r2SCAN with HSE06 band edges predicts that Ga on Ba's site in rhombohedral BaTiO3 in R3m (remark: such peaks were too low in GaN; this method missed its lab check on levels) has an emission maximum assuming radiative hole capture by a center of charge -1 of 0.96 eV.

BEEF-vdW on rescaled rev-vdW-DF2 geometries predicts that Sn in place of one Co atom 0.7 Å below the Si-terminated CoSi2(111) surface (Sn relaxes off the site) (remark: the same calculation in rev-vdW-DF2 missed its lab check on pure metals; the thin clean slab is slightly more stable with its upper planes slid; reference state: metastable, as a structure with a displaced host atom lies lower) has a segregation energy relative to the equivalent site 3.8 Å below the surface (negative if this site is favored) of -2.76 eV.

r2SCAN+rVV10 predicts that the etch step *Hf + *OH + HF(g) + NH3(g) → *Hf-F + H2O(g) + NH3(g) (HF turning OH into H2O, with NH3 as the proton's relay) on hydroxylated monoclinic HfO2(-111) with 2.3 terminal OH, 2.3 bridging OH and 2.3 H2O per nm² (1.31 nm² cell) (remark: not checked against measurements; a higher saddle may lie on the way; the product is barely a minimum; the saddle covers only a later part of the step; the saddle covers only part of the step) has a reverse reaction barrier with the products still adsorbed of 0.01 eV.

HSE predicts that wurtzite-structure ZnO with 4.17% cation-site occupancy by indium and 2.08% charge-compensating metal-site vacancies (stress-free, one quasi-random Zn45In2O48 cell, single domain) (remark: not checked against measurements) has a piezoelectric tensor element e33 of 1.53 C/m2, a piezoelectric tensor element e31 of -0.50 C/m2, a piezoelectric tensor element e15 of -0.42 C/m2 and an e31,f of -1.32 C/m2.

r²SCAN gives an O atom (bonded to 2 In and 1 Zn; 3.13 Å from the defect) at an O vacancy holding one H (charge +1; as H on metal; the missing O was bonded to 3 In and 1 Zn; nearest metals Zn at 1.9 Å, In at 2.1 Å, In at 2.5 Å, In at 2.6 Å and Zn at 3.5 Å) in a-InGaZnO (In:Ga:Zn = 2:1:1) (remark: not checked against measurements; a learned potential made the glass; without the cell's charged background, about 0.2 eV higher per unit of positive charge; with the core hole its sign may differ) an initial-state O 1s core-level shift (CLS) from the mean O binding energy in the defect-free film of 0.00 eV and an initial-state ΔBE(O 1s) vs. the same atom without the defect of 0.20 eV.

transition-state theory on optB88-vdW//r2SCAN+rVV10 gives the reaction Ge-H* + Hf(NMe2)4 → Ge-Hf(NMe2)3* + HNMe2 (Hf(NMe2)4 = tetrakis(dimethylamido)hafnium) on dimerized (100) face of Si0.5Ge0.5 (2×1 reconstruction, every dimer atom singly H-terminated) (1.22 nm² cell, gas at 10 Pa) (remark: r2SCAN+rVV10 missed its lab check on sticking probabilities; one random arrangement of the alloy) an Arrhenius Ea of the reaction from the adsorbed state at 250 °C of 0.29 eV, a log10(k/s⁻¹) from the adsorbed state at 250 °C of 9.8, a decadic logarithm of the reverse reaction rate constant, k in s⁻¹, at 250 °C of 10.1 and a log10 of the reaction probability per surface collision at 250 °C of -1.8.

DD-RSH-CAM gives Zr on the Al site (Zr_Al) in GaAl7N8 in Cm (an ordered alloy, on the 4b site with 4 N neighbours at a mean 1.89 Å) (remark: a lower state may be missing; this method missed its lab check on levels) a zero-phonon line for hole capture in charge state 0 of 5.10 eV, a structural relaxation energy after a defect of charge 0 captures a hole of 0.80 eV, a mean phonon energy ħω for hole capture at q = 0 of 78 meV, a lower bound on the electron–phonon coupling strength (Huang–Rhys S) for hole capture at defect charge 0 of 10.3, a classical barrier for nonradiative hole capture in charge state 0 of 5.79 eV and an emission maximum assuming radiative hole capture by a center of charge 0 of 4.30 eV.

PBEsol ΔSCF on r2SCAN+rVV10 geometries gives a Cl atom (in C2H6ClSi; bonded to Si, and to Ru of the surface) of reacted SiMe2Cl2 (split into C2H6ClSi (on Ru) and Cl (on Ru)) on uncovered (0001) face of ruthenium (coverage 0.99 per nm²) (remark: its lab check passed, but had no case like this; other products may be lower) an EB(Cl 2p3/2) (EF = 0, calibrated to one experimental line) of 198.98 eV.

r2SCAN-D4//ωB97X-D3(BJ) predicts that gaseous SiMe3(CF3) (name: trimethyl(trifluoromethyl)silane) (remark: not checked against measurements) has a vertical ionisation energy (VIE) of 10.47 eV and an AIE of 9.45 eV.

r²SCAN gives a Zn atom (bonded to 4 O at 1.89 to 1.97 Å) in amorphous In-Ga-Zn oxide (In:Ga:Zn = 1:3:6) (defect-free, quenched sample 2) (remark: such values missed their lab check; a learned potential made the glass) a C_Q(⁶⁷Zn) of 7.9 MHz and an asymmetry parameter η of the electric field gradient tensor of 0.73.

harmonic transition-state theory on r2SCAN+rVV10//rev-vdW-DF2 gives the decomposition of surface-bound IrH(CO)4 to surface-bound Ir(CO)4 and hydrogen adatom on Ir(111) (remark: the same calculation in rev-vdW-DF2 missed its lab check on barriers; a ligand is bound by another atom than usual; it probably has a faster way to split; only an estimate, as no saddle converged; a reactant or product has no intact minimum) a log₁₀(k_−1/s⁻¹), reverse step, per site with θ = 1 for each reacting adsorbate, T = 300 °C of 7.8.

RPBE gives Ta at a substitutional site (Ta_Mo) in body-centered cubic Mo (remark: the same calculation in PBEsol missed its lab check) a defect relaxation volume of 2.2 Å³, a slope of the defect formation energy versus biaxial strain in the (110) plane (tensile positive) of -38 meV/% and a strain coefficient of the formation energy for uniaxial stress along [100], tension positive of -17 meV/%.